Computed values

Crystal, Symmetry, System, Method, Remark, Result
ordered AlAs0.5Sb0.5, F-43m, -, r²SCAN+D3(BJ), doubtful: it includes the strain energy of another functional's geometry, formation enthalpy -0.36 eV/atom
PtFeMn2, P4/mmm, -, LAK, -, "near-Fermi-level density of states (DOS, window half-width ≈ 0.2 eV) 0.627 states/eV per atom; spin polarization near the Fermi level -54.98 %; largest atomic spin magnetic moment 4.069 μB"
ordered PbZr0.5Ti0.5O3, P4mm, -, LDA, -, formation enthalpy -2.77 eV/atom
W, Fm-3m, -, LDA, -, "near-Fermi-level density of states (DOS, window half-width ≈ 0.2 eV) 1.308 states/eV per atom; average electron speed at the Fermi level 4.709 10⁵ m/s"
NbHfO4, Pmmn, ε_biax = +1.5% in the (001) plane, PBE, -, calculated electronic band gap 0.00 eV
PbMgI4, R-3m, -, rev-vdW-DF2, -, lowest Γ-point phonon frequency excluding acoustic modes (imaginary reported as negative) -129.5 cm⁻¹
ordered MgSn0.5Si0.25Ge0.25O3, R3, -, rigid-ion Morse (force field), -, K_0 206 GPa
AlCo2W, Fm-3m, opposite spins on successive (111) layers, LDA, doubtful: it includes the strain energy of another functional's geometry, energy relative to the ferromagnetically initialized state 18.43 meV per Co atom
ordered Sn0.5Ge0.5S0.5Se0.5, Pmc2_1, uniaxial strain ε = +1.5% along [001], LDA, -, strain energy per atom 1.078 meV atom⁻¹; uniaxial normal stress (compression negative) 1.016 GPa
Bi2Sc2Se3Te3, Cm, -, MACE-MPA-0+D3(BJ) (machine-learned potential), -, average volume per atom 26.7 Å^3/atom
ordered Ge0.75Si0.25, P-4m2, -, PBEsol, -, average volume per atom 22.0 Å^3/atom
GaTi6Sb, P-6m2, external pressure of 7.5 GPa, r²SCAN+rVV10, -, "near-Fermi-level density of states (DOS, window half-width ≈ 0.2 eV) 0.892 states/eV per atom"